DFT results

When gaseous SeHEt is calculated with PBE0-D3(BJ), the Se-H distance (centre to ligand) is 1.467 Å, the Se-C distance (centre to ligand) is 1.957 Å, the intrinsic atomic orbital charge on the central Se is -0.04 e and the Bader charge on the central Se is 0.15 e.